Calculated properties

Cs3AgAuCl2Br3 (I4mm) by DFT-r2SCAN (remark: doubtful: the cell and its end members may not have kept one structure) → E_mix (ref. Cs3Ag2Cl2Br3 and Cs3Au2Cl2Br3, both I4/mmm) 0.766 meV/atom